O8Pb3SrV2 (Amm2) (on the lattice of Ba3SrV2O8) was studied in PBEsol, where its near-Fermi-level density of states (DOS, window half-width ≈ 0.4 eV) equals 0.329 states/eV per atom, its spin polarisation near the Fermi level equals 82.23 % and its maximum spin magnetic moment on a single atom equals 0.891 μB.
Within PBE0, AlGeLiO6Si (P2) (+1% biaxial strain in the (010) plane, other dimensions held) is found to have a computed band gap of 6.91 eV.
CsF6KRh (P3m1) was studied in PBEsol, where its magnetic moment per atom equals 0.11 μB per atom.
Within PBEsol, HgLiTe2Tl (I-4m2) is found to have a mh* (harmonic average over directions) of 0.274 m_e, a polycrystalline shear modulus in the Voigt-Reuss-Hill approximation of 7.61 GPa, a VRH-averaged elastic modulus E of 21.01 GPa, a C11 of 51.47 GPa and a C12 of 13.84 GPa.
Within r2SCAN, Ta2Ni2GeSi (Pmc21) is found to have a near-Fermi-level density of states (DOS, window half-width ≈ 0.4 eV) of 0.534 states/eV per atom.
C4H4AlI3N2 (P-1) was studied in rVV10, where its formation enthalpy equals -0.35 eV per atom.
Within HSEsol, Pt7Ni (Fm-3m) (-3% uniaxial strain along [111]) is found to have a computed band gap of 0.00 eV.
ordered NbCoGe0.5Si0.5 (Pmc2_1) was studied in r2SCAN, where its volume equals 13.5 Å³ per atom.